Calculated properties

| Compound | Space group | System | Theory | Median free path (heat carriers) [nm] | Median speed (heat carriers) [km/s] | Median lifetime (heat carriers) [ps] |
|---|---|---|---|---|---|---|
| ordered ZnSnSb$_{1.5}$As$_{0.5}$ | C2 | 300 K | r2SCAN+rVV10 | 200 | 2.1 | 93 |